1. ordered Sn0.5Ge0.5S2 in I-4, No. 82, +4.5% equibiaxial strain in (100), other strain components zero: PBEsol strain energy E_s 14.40 meV atom⁻¹, mean in-plane normal stress in the tension-positive convention 1.816 GPa
2. V2Ni intermetallic in Fmmm, No. 69, (010)-plane biaxial strain: +1%: MEAM (force field) (remark: doubtful: it relaxed to a cell whose proportions differ from the given one's by over 8%) strain energy E_s 2.880 meV atom⁻¹, mean in-plane normal stress in the tension-positive convention 3.532 GPa
3. GeSi2 in P3m1, No. 156, +2.4% uniaxial strain parallel to [0001]: GFN1-xTB (tight binding) strain energy E_s 5.106 meV atom⁻¹, uniaxial stress σ (positive in tension) 2.974 GPa
4. Mg2AgGaSe4 in I-42m, +3.38% shear strain between [100] and [001]: LDA strain energy E_s 2.195 meV atom⁻¹, stress in shear 0.807 GPa
5. MgZrIrIn intermetallic in F-43m, No. 216, (001)-plane biaxial strain: +3%: PBEsol strain energy E_s 10.49 meV atom⁻¹, mean in-plane normal stress in the tension-positive convention 3.454 GPa
6. NaLiTa2S4 (sodium lithium tantalum sulfide) in P-3m1, No. 164, (0001)-plane biaxial strain: -1%: PBEsol strain energy E_s 2.552 meV atom⁻¹, mean in-plane normal stress in the tension-positive convention -2.331 GPa
7. cobalt monogermanide in Pnma, No. 62, -3% equibiaxial strain in (010), other strain components zero: PET-OMAD-S (machine-learned potential) strain energy E_s 28.96 meV atom⁻¹, mean in-plane normal stress in the tension-positive convention -13.00 GPa
8. In5P2As2Sb in Cm, -0.8% uniaxial strain along [100]: PET-OMAD-S (machine-learned potential) strain energy E_s 0.414 meV atom⁻¹, uniaxial stress σ (positive in tension) -0.619 GPa
9. ordered Mg0.5Zn0.5Te in Pmc2_1, No. 26, (100)-plane biaxial strain: +2.4%: vdW-DF-C09 strain energy E_s 7.905 meV atom⁻¹, mean in-plane normal stress in the tension-positive convention 1.661 GPa
10. In5AlAs3Bi3 in P3m1, No. 156, -3% uniaxial strain parallel to [11-20]: r2SCAN strain energy E_s 5.291 meV atom⁻¹, uniaxial stress σ (positive in tension) -1.807 GPa
11. aluminum niobate in I-4m2, No. 119, (001)-plane biaxial strain: +1%: SCAN strain energy E_s 2.366 meV atom⁻¹, mean in-plane normal stress in the tension-positive convention 3.479 GPa
12. Ga3Al2P3Sb2 in Imm2, -3% biaxial strain in the (001) plane: PBEsol strain energy E_s 15.41 meV atom⁻¹, mean in-plane normal stress in the tension-positive convention -3.670 GPa
13. full-Heusler AlFeCo2, (001)-plane biaxial strain: -1%: SevenNet-0 (machine-learned potential) strain energy E_s 1.077 meV atom⁻¹, mean in-plane normal stress in the tension-positive convention -1.455 GPa
14. CsRbLa2O4 (cesium rubidium lanthanum oxide) in P-6m2, No. 187, +3% equibiaxial strain in (0001), other strain components zero: PBEsol strain energy E_s 22.43 meV atom⁻¹, mean in-plane normal stress in the tension-positive convention 5.679 GPa
15. β-tungsten disilicide, (10-10)-plane biaxial strain: +2%: AM05 strain energy E_s 17.63 meV atom⁻¹, mean in-plane normal stress in the tension-positive convention 10.39 GPa
16. copper selenophosphate in P-43m, No. 215, (001)-plane biaxial strain: -0.5%: HSE06 strain energy E_s 0.242 meV atom⁻¹, mean in-plane normal stress in the tension-positive convention -0.374 GPa
17. ScAuO2 (scandium gold oxide) in R-3m, No. 166, (0001)-plane biaxial strain: +3%: AM05 strain energy E_s 15.48 meV atom⁻¹, mean in-plane normal stress in the tension-positive convention 5.755 GPa
18. Ga2Tl2Se3Te in R3m, No. 160, (0001)-plane biaxial strain: +1.6%: rVV10 strain energy E_s 3.046 meV atom⁻¹, mean in-plane normal stress in the tension-positive convention 0.978 GPa
19. Ta2Si3C4Ge in I-4m2, No. 119, (110)-plane biaxial strain: -3%: r2SCAN (remark: doubtful) strain energy E_s 19.07 meV atom⁻¹
20. B3 beryllium selenide, (110)-plane biaxial strain: +1.6%: GFN1-xTB (tight binding) strain energy E_s 5.690 meV atom⁻¹, mean in-plane normal stress in the tension-positive convention 3.256 GPa
21. ZnTeO4 in P2/c, No. 13, (010)-plane biaxial strain: +2.4%: r2SCAN+D3(BJ)-ATM+SOC strain energy E_s 10.87 meV atom⁻¹, mean in-plane normal stress in the tension-positive convention 6.431 GPa
22. Nb2PtAl3 intermetallic in Cmmm, No. 65, (001)-plane biaxial strain: +1%: PET-OMAD-S (machine-learned potential) strain energy E_s 2.199 meV atom⁻¹, mean in-plane normal stress in the tension-positive convention 2.213 GPa
23. ordered Ga0.875Al0.125S in P3m1, No. 156, -1% uniaxial strain parallel to [11-20]: r2SCAN+rVV10 strain energy E_s 0.783 meV atom⁻¹, uniaxial stress σ (positive in tension) -1.170 GPa
24. InAlN2 in R3m, +3% biaxial strain in the (10-10) plane, other dimensions held: r2SCAN strain energy E_s 27.95 meV atom⁻¹, mean in-plane normal stress in the tension-positive convention 11.01 GPa